DFT results

We ran r2SCAN on a H_i center in Al3Ni2CoSi4 (space group I4/mmm, No. 139) and found that its H-induced change in net cell magnetic moment (one atom added) is 0.00 μ_B.